First-principles data

r2SCAN gives NbVAs2Te2 (space group C2/c, No. 15) a volume per atom of 21 Å³ per atom.
HSE06 predicts that Pb4MgTe3Se2 (space group I4mm, No. 107) has a volume per atom of 31 Å³ per atom.
HISS gives Pd5PtCu4 (space group P2/m, No. 10) a volume per atom of 14 Å³ per atom.
vdW-DF2 gives Ti3Te2 (space group I4/mmm, No. 139) a volume per atom of 25 Å³ per atom.
r2SCAN+D3(BJ) predicts that AlSe (aluminum monoselenide) (space group Cmcm, No. 63) has a volume per atom of 25 Å³ per atom.
MACE-MPA-0 (machine-learned potential) predicts that La3Au2As4 (space group C2/m, No. 12) has a volume per atom of 25 Å³ per atom.
PBEsol gives MnSc2FeO6 (space group R-3, No. 148) (remark: not the ground state) a volume per atom of 10 Å³ per atom.
r2SCAN gives Ta8CuAuAl2 (space group P422, No. 89) a volume per atom of 17 Å³ per atom.
revM06 gives Ba2Mg2SiGe (space group Pmc21, No. 26) a volume per atom of 28 Å³ per atom.
PBEsol predicts that CaAu2AgZn2 (space group P-3m1, No. 164) has a volume per atom of 18 Å³ per atom.
PET-OMat-S (machine-learned potential) predicts that Cd3HgSe3S (space group Amm2, No. 38) has a volume per atom of 29 Å³ per atom.
PBEsol gives AlGaSbAs (space group Cmmm) a volume per atom of 27 Å³ per atom.